Computed values

## zinc-blende GaAs (F-43m), neutral Ga vacancy, 32-atom cell, Ga-rich
DFT (LDA) results
remark: doubtful: it includes the strain energy of another functional's geometry
defect formation energy: 3.7 eV